## 4H-silicon carbide (space group P6₃mc, hexagonal), Si-site Sc next to Si-site vanadium, 4H polytype, charge -1, spin 1/2, on the quasi-cubic site of Si and the quasi-cubic site of Si, about C1 symmetry, nucleus: V with 4 C at 1.88 to 2.00 Å, part of the defect and with the most spin
PBEsol on HSE06 geometries results
remark: transition-metal guests' couplings missed their lab check; the orbital term is left out, and may be large
isotropic ⁵¹V hyperfine coupling a: -59.4 MHz
axial ⁵¹V hyperfine coupling b (A∥ = a + 2b): -78.7 MHz

## zinc-blende GaAs (space group F-43m), vanadium (V, which isn't a vacancy) on Ga's site, charge 0, spin 1, about Td symmetry, nucleus: V with 4 As at 2.47 Å, part of the defect and with the most spin
DD-PBE0 on HSE06 geometries results
remark: transition-metal guests' couplings missed their lab check; the orbital term is left out, and may be large
isotropic ⁵¹V hyperfine coupling a: -49.7 MHz
axial ⁵¹V hyperfine coupling b (A∥ = a + 2b): 0.00 MHz

## alpha-Al2O3 (space group R-3c), vanadium (V, which isn't a vacancy) on Al's site, charge +1, spin 1/2, about C1 symmetry, nucleus: V with 6 O at 1.80 to 2.00 Å, part of the defect and with the most spin
DD-PBE0 on HSE06 geometries results
remark: transition-metal guests' couplings missed their lab check; the orbital term is left out, and may be large
isotropic ⁵¹V hyperfine coupling a: -125 MHz
axial ⁵¹V hyperfine coupling b (A∥ = a + 2b): -114 MHz